- W on the Ni sublattice at the Σ5 (310)[001] symmetric tilt GB of NiSi2 with the fluorite structure, 1 solute atom per 0.92 nm²: RPBE (remark: not checked against measurements; may depend strongly on the coverage; the fracture surfaces are metastable; the cut leaves faces that lie above the crystal's plain ones) Rice-Wang change in the work of separation per solute atom (negative if embrittling) (solute at its most stable site on either fracture surface) -0.08 eV
- C substituting for Si at the coincidence interface of B20 CoSi(001) with Ta-terminated WC-type TaN(0001), one solute atom per 1.54 nm², matched at 8:21 surface cells, rotated by 0°, TaN strained by -0.5% and -1.5%: PBEsol (remark: the same calculation in r2SCAN missed its lab check; an idealized interface, with no sites tried inside the TaN; the interface was relaxed in a higher electronic state; the conductor would break within itself first) Rice-Wang change in the work of separation per solute atom (negative if embrittling) (solute on the TaN fracture surface) 1.12 eV
- Sc at the Cu/β-Si3N4 coincidence phase boundary, (111) plane of Cu against (0001) plane of β-Si3N4, area per solute 0.50 nm², supercell with 9:1 surface cells, rotation angle 0°, in-plane strains in Si3N4 of -0.3% and -0.3%: PBEsol (remark: the same calculation in r2SCAN missed its lab check; an idealized interface, with no sites tried inside the Si3N4; the conductor would break within itself first; the fracture surfaces are metastable) Rice-Wang change in the work of separation per solute atom (negative if embrittling) (solute on the Cu fracture surface) 0.67 eV
- V at the coincidence-site-lattice interface Cu(111)/bcc Ta(110), one solute atom per 0.78 nm², with Ta strained 3.1% and -2.7% to fit a 14:10 surface-cell match at 10.2° rotation: r²SCAN (remark: this method missed its lab check; an idealized interface, with no sites tried inside the Ta; the conductor would break within itself first) Rice-Wang change in the work of separation per solute atom (negative if embrittling) (solute on the Cu fracture surface) 0.47 eV, change in the work of separation per area (solute on the Cu fracture surface) 0.10 J/m²